DFT results

Y2NiZn [P4/mmm], (1 1 0) facet, 7.2 Å film by HISS -> electron work function 3.4 eV
ScSbO4 [P21/c], (0 0 1) facet, 7.9 Å film by DFT (LDA) -> theoretical band gap 2.0 eV
orthorhombic SiP2 [Pnma], sheet, 2 layers by EV93 -> conduction band minimum below the vacuum level 3.9 eV
Si3C2 [Imm2] by AM05 (remark: doubtful: it includes the strain energy of another functional's geometry) -> E_form 0.0 eV per atom
Ba2Nb2O7 [Cmc21], Sn substituting for Nb (6-fold site), 1 in 8 by DFT-PBEsol (remark: doubtful: it relaxed to a cell whose proportions differ from the given one's by over 8%) -> total spin magnetic moment of the cell 1 μ_B, maximum atom-resolved spin moment 0.400 μ_B
MnFe2Pt8 [C2/m], (001) surface, 11.8 Å film by vdW-DF2 -> theoretical band gap 0.0 eV
Y3ZrRh4 [P4/mmm] by DFT-HSE06 -> average DOS within approximately ±0.4 eV of the Fermi level 0.434 states/eV per atom
yttrium orthoniobate (YNbO4) [P2/c], neutral Nb self-interstitial, 24-atom cell, from the pure elements by DFT (LDA) (remark: doubtful: it includes the strain energy of another functional's geometry) -> formation energy E_f 2.1 eV
Ga3Al2N2As3 [Cm], neutral Ga vacancy (site 3 of 3), 40-atom cell by DFT-r2SCAN (remark: doubtful: the result may have an error that comes from the set-up or the analysis) -> avg. 1NN radial relaxation around the defect (+ outward, − inward) 0.420 Å
Sn5Ge5Si6 [P1], neutral Sn vacancy (site 3 of 5), 32-atom cell, from the pure elements by DFT-HSE06 (remark: doubtful: it includes the strain energy of another functional's geometry) -> formation energy E_f 2.1 eV
Fe3Ni4 [Immm], (1 1 0) facet, 10.1 Å film by DFT-r2SCAN -> electron work function 4.9 eV
GaAl2PSb2 [Imm2], (1 0 0) facet, 10.5 Å film by r2SCAN+SOC (remark: doubtful: it includes the strain energy of another functional's geometry) -> specific surface energy 0.6 J/m²
A15 V3Ir, W incorporated on the Ir sublattice, 1 in 8 by DFT-r2SCAN -> average DOS within approximately ±0.4 eV of the Fermi level 0.703 states/eV per atom
VPd2Au2 [I4/mmm], (1 1 0) facet, 7.8 Å film by DFT-HSE06 (remark: doubtful: it includes the strain energy of another functional's geometry) -> specific surface energy 1.3 J/m²
TiBi4 [P4/mcc] by DFT-HSE06 (remark: doubtful) -> average DOS within approximately ±0.2 eV of the Fermi level 0.462 states/eV per atom
Sn5Te6 [C2/m], (1 1 0) facet, 18.6 Å film by r2SCAN+D3(BJ)-ATM -> average DOS within approximately ±0.2 eV of the Fermi level 0.485 states/eV per atom
Zr2Ir6B [Fm-3m] by LAK -> average DOS within approximately ±0.4 eV of the Fermi level 0.350 states/eV per atom
NbSn2Se3S3 [Cm] by rVV10 -> theoretical band gap 0.0 eV
Mo2ReSSe5 [Cm], sheet, 2 layers by HISS -> theoretical band gap 0.0 eV
TaMnCo2 [Fm-3m], neutral Co monovacancy, 32-atom cell by DFT-r2SCAN -> average DOS within approximately ±0.4 eV of the Fermi level 0.462 states/eV per atom, electron spin polarization in an energy window around E_F 67.38 %, total spin magnetic moment of the cell 45.13 μ_B, maximum atom-resolved spin moment 3.643 μ_B
Pb7SSe2Te4 [P1] by DFT-r2SCAN -> theoretical largest gap near E_F 0.649 eV, theoretical electronic gap between occupied and empty levels 0.649 eV
BaSr [P63/mmc], La substituting for Ba, 1 in 18 by HSEsol -> average DOS within approximately ±0.4 eV of the Fermi level 1.229 states/eV per atom
V6GeSb [Pm-3], neutral N interstitial, 32-atom cell by v2-sregTM -> average DOS within approximately ±0.4 eV of the Fermi level 0.894 states/eV per atom
LuCo2Ge2 [I4/mmm], In incorporated on the Ge sublattice, 1 in 10 by r2SCAN+SOC -> substitutional energy 1.7 eV
W3Si5C8 [Pm], neutral W monovacancy (site 1 of 3), 64-atom cell by DFT-PBEsol -> average DOS within approximately ±0.4 eV of the Fermi level 0.315 states/eV per atom
beta-K2SO4-type dibarium silicate by MS-PBEl (remark: doubtful: it includes the strain energy of another functional's geometry) -> E_form -3.0 eV per atom; vs lab value: formation enthalpy -2287.8 kJ/mol, or -3.3874 eV/atom (298 K)
LaLu5N6 [C2/m] by PET-MAD-S 1.6 (machine-learned potential) -> mean atomic volume 14 A^3/atom
Cd5S3Te2 [R3m], (11-20) facet, 6.4 Å film by DFT-r2SCAN -> conduction band minimum below the vacuum level 3.8 eV
FeCo3Sn4 [Im-3m] by WC -> average DOS within approximately ±0.4 eV of the Fermi level 0.599 states/eV per atom, electron spin polarization in an energy window around E_F -17.81 %, maximum atom-resolved spin moment 1.426 μ_B, magnetocrystalline anisotropy energy (positive for an easy axis) 0.000 meV atom⁻¹, magnetocrystalline anisotropy energy per unit volume (positive values favor an easy axis) 0.000 MJ/m³, m_L (most magnetic element) 0.057 μ_B
Fe3Co6NiPd5 [Cm] by DFT-r2SCAN -> net magnetization 1.5 μB/atom
D019 Ni3Sn, Sb incorporated on the Sn sublattice, 1 in 6 by DFT (LDA) (remark: doubtful: it includes the strain energy of another functional's geometry) -> substitutional energy 0.0 eV
ScPtPdZn [I-4m2], neutral Pd-on-Sc antisite, 32-atom cell, from the pure elements by DFT-PBEsol -> formation energy E_f 1.6 eV